Task: estimate the r2SCAN result for RuAl (Pm-3m) (in uniaxial strain normal to (100), lateral lattice held) (remark: run without spin, though a magnetic state lies lower at the highest stress; past the first instability in r2SCAN).
Answer: d_min(Ru–Al) at peak stress (neighbor pairs of the unstrained lattice) 2.8 Å and longest Ru-Al distance at maximum stress among pairs that are neighbours in the undeformed lattice 2.80 Å

Task: estimate the ωB97M-V//PBE0-D3(BJ) result for the gas-phase reaction Ti(NEt2)(OMe)3 → TiH(OMe)3 + EtN=CHMe (remark: not checked against measurements).
Answer: single-step barrier height in enthalpy at 298 K 167.7 kJ/mol, GTS − G_reactants at 298 K and 1 bar, single step 176 kJ/mol, GTS − G_reactants at 500 K and 1 bar, single step 178 kJ/mol and GTS − G_reactants at 700 K and 1 bar, single step 180 kJ/mol

Task: estimate the PBEsol result for Pca2₁ Hf0.5Zr0.5O2 with 6.25% Sm on cation sites, compensated by vacancies on 1.56% of O sites (stress-free, one quasi-random Hf15Zr15Sm2O63 cell) (remark: not checked against measurements).
Answer: ε∞ (mean) 5.27

Task: estimate the r2SCAN result for antipolar orthorhombic (Pbca) ZrO2 where Ge occupies 3.12% of the cation sites and uncompensated vacancies occupy 3.12% of the O sites (stress-free, one quasi-random Zr31GeO62 cell) (remark: not checked against measurements).
Answer: energy referenced to the polar Pca21 structure 3.2 meV per formula unit